First-principles data

* HNEtMe adsorbed on bare Ge(100), with buckled dimers (p(2×2)), coverage 0.78 per nm², intact: r2SCAN+rVV10 distortion energy of the surface on adsorption 0.14 eV, E_def(adsorbate) 0.11 eV, adsorbate-surface interaction energy relative to the deformed fragments -1.91 eV, non-local van der Waals contribution to the adsorption energy -0.32 eV